First-principles data

formula  space group  case  theory  remark  result
complex of one arsenic vacancy and 2 hydrogen atoms near the interface of Al2O3 on the cation-terminated In0.5Ga0.5As(001) surface  -  2.0 Å beneath interface 1 in In0.5Ga0.5As, upper cation-terminated (001) In0.5Ga0.5As–Al2O3 interface  HSE06  one site in one model; the passivant doesn't stay bonded at the defect; includes a wider rearrangement of the stack; its depth differs with its charge; this method missed its lab check  E(+3/+1) − E_V, with E_V of In0.5Ga0.5As 0.16 eV
gas-phase dissociative ionization e⁻ + V(tBu)Cl3 → V(tBu)Cl2⁺ + Cl + 2 e⁻  -  -  ωB97M-V//ωB97X-D3(BJ)  not checked against measurements  thermodynamic threshold energy at 0 K 11.25 eV
Si0.5Ge0.5(100)-(2×1), with one H on each dimer atom  -  Cl atom (in Cl3Zr; bonded to Zr; one of 3 alike) of the adsorbed product of the step Si-H* + ZrCl4 → Si-ZrCl3* + HCl, coverage 0.82 per nm²  r2SCAN+rVV10  one random arrangement of the alloy; the product may have lower forms  Cl–Zr bond length 2.33 Å; height above the topmost non-hydrogen atom of the adsorbate-free surface 2.3 Å
zinc blende gallium(III) arsenide  F-43m  Ga–Te complex (GaAs–TeAs), charge -1, atom: Te with 4 Ga at 2.64 to 2.74 Å, part of the defect  HSE06 ΔSCF on r2SCAN geometries  such values missed their lab check, which had only other elements; one k-point can split like atoms by about 0.3 eV  Te 3d binding energy minus that of tellurium substituting for arsenic in charge state +1 -0.58 eV